Calculated properties

NiCo$_{3}$Si$_{8}$ (space group Cmmm), biaxially strained by -2.4% in the (001) plane
functional: DFT (r2SCAN)
a: 7.353 angstrom
b-axis length: 10.39 angstrom
c-axis length: 3.832 angstrom
mass density: 5.220 g/cm3
avg. NN distance r$_{NN}$: 2.259 angstrom
shortest bond length from Co to its first coordination sphere: 2.252 angstrom

Mo2RhAl (space group P4/mmm), on the lattice of Mo2RhCo
functional: r²SCAN+rVV10
theoretical band gap E$_{g}$: 0.00 eV

Cr3FeCo4 (space group I4/mmm), +1.5% biaxial strain in the (001) plane
functional: DFT-PBEsol
remark: doubtful
V/N: 10.6 A^3/atom

TiCo$_{2}$Si$_{6}$ (space group P$\bar{3}$m1), biaxially strained by -2% in the (11$\bar{2}$0) plane
functional: DFT (r2SCAN)
a: 3.608 angstrom
c-axis length: 10.62 angstrom
mass density: 4.556 g/cm3
avg. NN distance r$_{NN}$: 2.279 angstrom
shortest bond length from Ti to its first coordination sphere: 2.572 angstrom
longest Ti bond length in the first coordination shell: 2.811 angstrom

Ag$_{6}$AlSn$_{3}$ (space group Cm)
functional: TM
remark: doubtful
density of states N(E) averaged over approximately E$_{F}$ ± 0.2 eV: 0.301 states/eV per atom

iron tetrafluoride (space group I$\bar{4}$2m)
functional: HSE06+D3(BJ)
largest atomic spin magnetic moment: 3.188 Bohr magnetons

CrPd (space group P4/mmm)
functional: DFT-PBEsol
net spin moment: 0.00 μ_B/atom

rhombohedral bismuth
functional: r²SCAN+D3(BJ)
density of states N(E) averaged over approximately E$_{F}$ ± 0.2 eV: 0.071 states/eV per atom

Fe2ZnSi (space group P4/mmm), +4.5% uniaxial strain along [001]
functional: DFT-PBEsol
mean transverse strain ε$_{trans}$: -1.474 %

Ga$_{3}$B$_{4}$N$_{4}$P$_{3}$ (space group R3m)
functional: SCAN+rVV10
density of states N(E) averaged over approximately E$_{F}$ ± 0.4 eV: 0.086 states/eV per atom

CrFe3 (space group Pmmn)
functional: DFT (r2SCAN)
V/N: 10.2 A^3/atom

ScHf$_{3}$C$_{2}$O$_{2}$ (space group P3m1)
functional: DFT (r2SCAN)
density of states N(E) averaged over approximately E$_{F}$ ± 0.2 eV: 0.278 states/eV per atom

In$_{7}$GaP$_{5}$Sb$_{3}$ (space group R3m)
functional: DFT-PBEsol
V/N: 27.9 A^3/atom

Ca3Ta2O3S4 (space group P63)
functional: DFT (r2SCAN)
V/N: 18.6 A^3/atom

In$_{3}$Al$_{2}$As$_{4}$Sb (space group R3m), fixed In$_{3}$Al$_{2}$P$_{4}$Sb cell
functional: DFT (r2SCAN)
avg. NN distance r$_{NN}$: 2.511 angstrom
average of the 4 shortest interatomic distances from the As site: 2.537 angstrom

Cu3AgCd2Si2Se4Te4 (space group C2), on the lattice of Cu3AgCd2Si2S4Te4
functional: HSE12s
theoretical band gap E$_{g}$: 1.30 eV

chalcopyrite lithium indium diselenide (space group I$\bar{4}$2d)
functional: MACE-MPA-0 (machine-learned potential)
V/N: 26.9 A^3/atom

Ti$_{4}$O$_{5}$ (space group I4/m), uniaxial [001] strain of +1%
functional: GFN1-xTB (tight binding)
V/N: 10.0 A^3/atom

ZrTiV$_{3}$Ni (space group R3m)
functional: DFT (r2SCAN)
density of states N(E) averaged over approximately E$_{F}$ ± 0.2 eV: 0.924 states/eV per atom

Hf$_{3}$Ta$_{2}$VN$_{6}$ (space group P3m1)
functional: DFT-PBEsol
remark: doubtful
formation energy from the elements: -1.54 eV per atom

Ba$_{2}$GeF$_{8}$ (space group C2/m)
functional: DFT-PBEsol
theoretical lowest direct bandgap: 5.093 eV

Mo$_{5}$Pd (space group Cmmm)
functional: DFT (r2SCAN)
formation energy from the elements: 0.15 eV per atom

Pb$_{2}$CN$_{2}$Cl$_{2}$ (space group C2/m)
functional: MACE-MPA-0 (machine-learned potential)
remark: doubtful: it relaxed to a cell whose proportions differ from the given one's by over 8%
V/N: 22.7 A^3/atom

Zr$_{2}$IrNiGe$_{4}$ (space group Pm)
functional: PBEsol+DMFT
largest long-lived d-shell local moment in the paramagnetic state: 0.034 Bohr magnetons
maximum equal-time d-shell moment: 1.009 Bohr magnetons
mass enhancement m*/m: 1.026

BaAg$_{4}$Sn (space group F$\bar{4}$3m)
functional: PET-OMat-S (machine-learned potential)
formation energy from the elements: -0.21 eV per atom

HfPdSb (space group P-62m), +1% biaxial strain in the (0001) plane, other dimensions held
functional: DFT (r2SCAN)
density of states N(E) averaged over approximately E$_{F}$ ± 0.2 eV: 0.741 states/eV per atom
strain energy per atom: 3.351 meV/atom
mean in-plane stress σ$_{∥}$ (positive = tensile): 2.784 GPa

Al2B3P4As (space group R3m), -1% biaxial strain in the (0001) plane
functional: DFT (r2SCAN)
a: 3.457 angstrom
c-axis length: 44.01 angstrom
mass density: 3.119 g/cm3
avg. NN distance r$_{NN}$: 2.083 angstrom
shortest bond length from Al to its first coordination sphere: 2.240 angstrom
longest Al bond length in the first coordination shell: 2.374 angstrom

Li$_{2}$MgBr$_{4}$ (space group Cmmm), uniaxial [010] strain of +1.6%
functional: DFT-PBEsol
strain energy per atom: 0.521 meV/atom
σ (uniaxial, tension positive): 0.482 GPa

La$_{2}$Fe$_{2}$CoPtB$_{4}$ (space group C222), uniaxial [001] strain of -1.5%
functional: DFT (r2SCAN)
longest B bond length in the first coordination shell: 2.109 angstrom
mean transverse strain ε$_{trans}$: 0.369 %

Cs$_{2}$MnF$_{5}$ (space group P4/mmm), biaxially strained by +0.5% in the (001) plane
functional: DFT (LDA)
remark: not the ground state
largest atomic spin magnetic moment: 3.545 Bohr magnetons
magnetocrystalline anisotropy energy (MAE, easy axis positive): 0.170 meV/atom
K$_{u}$: 1.383 MJ/m³
m$_{L}$ (most magnetic element): -0.024 Bohr magnetons
strain energy per atom: 0.110 meV/atom
mean in-plane stress σ$_{∥}$ (positive = tensile): 0.206 GPa

TaCr3Al2C2 (space group P3m1)
functional: r²SCAN+rVV10
formation energy from the elements: -0.18 eV per atom

C$_{2}$F$_{6}$Hg$_{2}$O$_{6}$S$_{2}$ (space group P$\bar{1}$)
functional: rVV10
lowest zone-center optical phonon frequency (negative if imaginary): 37.47 cm-1